Within r2SCAN meta-GGA, Cr5S2Se6 (No. 12) is found to have a rigidity modulus of 34 GPa and a Young's modulus of 86 GPa.

Within r2SCAN meta-GGA, Fe7N2Pt (No. 225) is found to have a rigidity modulus of 82 GPa and a Young's modulus of 219 GPa.

Within r2SCAN meta-GGA, LiNb2O5 (P1) is found to have a rigidity modulus of 61 GPa and a Young's modulus of 157 GPa.

KLuTe3Zn (No. 63) was studied in r2SCAN meta-GGA, where its rigidity modulus equals 10 GPa and its Young's modulus equals 25 GPa.

MgNbPd6 (P4/mmm) was studied in r2SCAN meta-GGA, where its rigidity modulus equals 73 GPa and its Young's modulus equals 193 GPa.

Experiment gives LiO3Ta (R3c) a shear modulus of 92.02 GPa (trigonal, 298 K, Hill average of measured adiabatic single-crystal elastic constants) and a Young's modulus of 200 GPa (approximate value). LiNbO3-type LiO3Ta was studied in r2SCAN meta-GGA, where its rigidity modulus equals 93 GPa and its Young's modulus equals 226 GPa.

Within r2SCAN meta-GGA, D024 Pd3Ti is found to have a rigidity modulus of 89 GPa and a Young's modulus of 232 GPa.

Within r²SCAN+rVV10, BiCaIn2 (No. 123) is found to have a rigidity modulus of 15 GPa and a Young's modulus of 40 GPa.

Within r2SCAN meta-GGA, MoTa3 (No. 71) is found to have a rigidity modulus of 73 GPa and a Young's modulus of 197 GPa.

Within r²SCAN+rVV10, Cd4SSe3 (No. 31) is found to have a rigidity modulus of 14 GPa and a Young's modulus of 40 GPa.

Within r²SCAN+U, olivine-type AsCoLiO4 is found to have a rigidity modulus of 48 GPa and a Young's modulus of 123 GPa.

Within r²SCAN+rVV10, Bi2MnSe4 (C2/m) is found to have a rigidity modulus of 17 GPa and a Young's modulus of 45 GPa.

Within r2SCAN meta-GGA, CoAsS (Pca21) is found to have a rigidity modulus of 120 GPa and a Young's modulus of 281 GPa.

Within r²SCAN+rVV10, SiTe (No. 36) is found to have a rigidity modulus of 19 GPa and a Young's modulus of 46 GPa.

Within r²SCAN+rVV10, As2O6Sr (No. 193) is found to have a rigidity modulus of 64 GPa and a Young's modulus of 165 GPa.

BiCo3Li2O8 (No. 166) was studied in r²SCAN+U, where its rigidity modulus equals 79 GPa and its Young's modulus equals 198 GPa.